Calculations on La4AgAuSi4 (Cm) with HSE06 hybrid DFT (remark: doubtful: it includes the strain energy of another functional's geometry) yield an enthalpy of mixing ΔH_mix from the C2/m end members La2AgSi2 and La2AuSi2 of 2.383 meV atom⁻¹.